Rh in place of one Ru atom 0.7 Å below the Ru(10-10) surface by BEEF-vdW on rescaled rev-vdW-DF2 geometries (remark: the same calculation in rev-vdW-DF2 missed its lab check on pure metals) -> substitution energy (Rh taken from solid Rh, Ru returned to solid Ru) -0.16 eV, segregation energy (from the like site 4.6 Å deep, negative if this site is favored) -0.11 eV